First-principles data

| Formula | Space group | lab value | Functional | Polycrystalline shear modulus G [GPa] | Effective isotropic Young modulus Y [GPa] | Poisson coefficient ν in the isotropic approximation | Second-order elastic constant C11 [GPa] | Second-order elastic constant C12 [GPa] | Second-order elastic constant C13 [GPa] |
|---|---|---|---|---|---|---|---|---|---|
| Nb4AlC3 | P6_3/mmc | shear modulus = 127 GPa (413 MAX phase), Young's modulus = 306 GPa (413 MAX phase), Poisson's ratio = 0.2 (413 MAX phase) | LAK | 151 | 368 | 0.219 | 430 | 124 | 128 |
| GdVO4 | I41/amd | - | HSEsol | 50.8 | 136 | 0.339 | 252 | 46.9 | 89.2 |